Task: estimate the PBEsol+U result for ZnCdTe2 (P3m1, no. 156).
Answer: lowest optical phonon at the zone centre (negative if imaginary) 31.49 cm⁻¹

Q: What does DFT-PBEsol give for a sheet of ZrS2 (on the lattice of ZrSe2)?
A: The lowest optical phonon at the zone centre (negative if imaginary) is 150.0 cm⁻¹.

Q: What does MACE-MPA-0 (machine-learned potential) give for LiNiGa2 (Fm-3m)?
A: The lowest optical phonon at the zone centre (negative if imaginary) is 151.3 cm⁻¹.

Q: What does DFT-PBEsol give for Na3LiCl4 (P-43m)?
A: The lowest optical phonon at the zone centre (negative if imaginary) is 56.82 cm⁻¹ and the mean electronic relative permittivity is 2.218.

Q: What does rVV10 give for In2ClI (Amm2)?
A: The lowest optical phonon at the zone centre (negative if imaginary) is -25.47 cm⁻¹.

Task: estimate the DFT-PBEsol result for CrCuS2 (R3m, no. 160).
Answer: lowest optical phonon at the zone centre (negative if imaginary) 90.64 cm⁻¹

Task: estimate the MACE-MPA-0 (machine-learned potential) result for MoTiV2O8 (Cm).
Answer: lowest optical phonon at the zone centre (negative if imaginary) 104.9 cm⁻¹

Task: estimate the SevenNet-0 (machine-learned potential) result for ZrO2 (Fm-3m, no. 225) (cell parameters taken from CeO2).
Answer: lowest optical phonon at the zone centre (negative if imaginary) -201.5 cm⁻¹

Q: What does bond-order (force field) give for zinc-blende CdSe (F-43m, no. 216) ((001)-plane biaxial strain: +2%, cell clamped out of plane)?
A: The lowest optical phonon at the zone centre (negative if imaginary) is 213.0 cm⁻¹.

Task: estimate the DFT (LDA) result for GeSSe (P3m1).
Answer: lowest optical phonon at the zone centre (negative if imaginary) 124.5 cm⁻¹

Q: What does DFT-PBEsol give for GaAs (+2% [111] uniaxial strain, lateral dimensions fixed)?
A: The lowest optical phonon at the zone centre (negative if imaginary) is 252.7 cm⁻¹.

Q: What does DFT-PBEsol give for NiAs-type BiNi (+2% uniaxial strain parallel to [0001])?
A: The lowest optical phonon at the zone centre (negative if imaginary) is 96.21 cm⁻¹.

Q: What does DFT-r2SCAN give for Cd4S3Te (P3m1) (-3.6% biaxial strain in the (0001) plane, other dimensions held)?
A: The lowest optical phonon at the zone centre (negative if imaginary) is 14.44 cm⁻¹.

Task: estimate the MACE-MPA-0 (machine-learned potential) result for Sn8AuNi (C222, no. 21).
Answer: lowest optical phonon at the zone centre (negative if imaginary) 34.11 cm⁻¹

Task: estimate the vdW-DF-cx result for fluorite-type PtGa2 (Fm-3m) (+1.6% biaxial strain in the (001) plane).
Answer: lowest optical phonon at the zone centre (negative if imaginary) 160.5 cm⁻¹

Task: estimate the PET-OMAD-S (machine-learned potential) result for Al4PAs2Sb (Pm, no. 6).
Answer: lowest optical phonon at the zone centre (negative if imaginary) 53.68 cm⁻¹